Formula & Functional & Remark & Result \\
\hline
Pt$_3$Nb deposited on a-HfO$_2$ & r²SCAN & a learned potential made the glass & work function of the parted electrode 4.628 eV; unrelaxed work of separation 2.164 J/m² \\
crystalline TaWN$_2$ deposited on a-Al$_2$O$_3$, with 4.5 O/nm² at the interface & r²SCAN & a learned potential made the glass & work function of the parted electrode 5.753 eV \\
largely disordered CaPd deposited on a-HfO$_2$, with 2 O/nm² at the interface & r²SCAN & a learned potential made the glass & work function of the parted electrode 3.010 eV; unrelaxed work of separation 3.172 J/m² \\
AlIn on amorphous ZrO2 & r²SCAN & a learned potential made the glass & work function of the parted electrode 4.092 eV; unrelaxed work of separation 1.459 J/m² \\
crystalline PdZn deposited on a-HfSiO$_4$ & r²SCAN & a learned potential made the glass & work function of the parted electrode 4.698 eV; unrelaxed work of separation 0.507 J/m² \\
Ti3Sb on amorphous HfSiO4 & r²SCAN & a learned potential made the glass & work function of the parted electrode 3.726 eV; unrelaxed work of separation 1.226 J/m² \\
Fe3Ir on amorphous HfO2 & r²SCAN & a learned potential made the glass & work function of the parted electrode 4.205 eV; unrelaxed work of separation 2.417 J/m² \\
largely disordered AlCd on amorphous ZrO2 with 7 O/nm² between them & r²SCAN & a learned potential made the glass & work function of the parted electrode 5.147 eV \\
W$_3$Co deposited on a-HfSiO$_4$ & r²SCAN & a learned potential made the glass & work function of the parted electrode 4.244 eV; unrelaxed work of separation 1.748 J/m² \\
crystalline Ta$_3$ZrN$_4$ deposited on a-Al$_2$O$_3$, with 4.5 O/nm² at the interface & r²SCAN & a learned potential made the glass & work function of the parted electrode 5.648 eV \\
Ru$_3$Cu deposited on a-Al$_2$O$_3$ & r²SCAN & a learned potential made the glass & work function of the parted electrode 4.394 eV; unrelaxed work of separation 1.504 J/m² \\
largely disordered BePt deposited on a-ZrO$_2$, with 7 O/nm² at the interface & r²SCAN & a learned potential made the glass & work function of the parted electrode 5.272 eV \\
crystalline Mo$_3$TaC$_4$ deposited on a-HfO$_2$, with 2 O/nm² at the interface & r²SCAN & a learned potential made the glass & work function of the parted electrode 5.203 eV; unrelaxed work of separation 3.052 J/m² \\
largely disordered CdW on amorphous HfSiO4 with 4.5 O/nm² between them & r²SCAN & a learned potential made the glass & work function of the parted electrode 4.450 eV \\
crystalline IrTa deposited on a-Al$_2$O$_3$, with 2 O/nm² at the interface & r²SCAN & a learned potential made the glass & work function of the parted electrode 4.834 eV; unrelaxed work of separation 3.016 J/m² \\
Rh$_3$Fe deposited on a-Al$_2$O$_3$ & r²SCAN & a learned potential made the glass & work function of the parted electrode 4.727 eV; unrelaxed work of separation 1.412 J/m² \\
largely disordered AuCa deposited on a-Al$_2$O$_3$, with 2 O/nm² at the interface & r²SCAN & a learned potential made the glass & work function of the parted electrode 2.898 eV; unrelaxed work of separation 2.759 J/m² \\
crystalline Mo$_3$TaN$_4$ deposited on a-HfSiO$_4$, with 7 O/nm² at the interface & r²SCAN & a learned potential made the glass & work function of the parted electrode 5.934 eV \\
largely disordered Zn3Zr on amorphous Al2O3 with 4.5 O/nm² between them & r²SCAN & a learned potential made the glass & work function of the parted electrode 4.093 eV \\
crystalline Ni$_3$Ir deposited on a-ZrO$_2$ & r²SCAN & a learned potential made the glass & work function of the parted electrode 5.004 eV; unrelaxed work of separation 1.572 J/m² \\
Sb3Ir on amorphous HfO2 & r²SCAN & a learned potential made the glass & work function of the parted electrode 4.520 eV; unrelaxed work of separation 0.276 J/m² \\
largely disordered lanthanum deposited on a-Al$_2$O$_3$, with 4.5 O/nm² at the interface & r²SCAN & a learned potential made the glass & work function of the parted electrode 2.800 eV \\
crystalline NbW deposited on a-Al$_2$O$_3$ & r²SCAN & a learned potential made the glass & work function of the parted electrode 4.607 eV; unrelaxed work of separation 2.753 J/m² \\
crystalline technetium deposited on a-HfO$_2$, with 7 O/nm² at the interface & r²SCAN & a learned potential made the glass & work function of the parted electrode 6.014 eV; unrelaxed work of separation 2.564 J/m² \\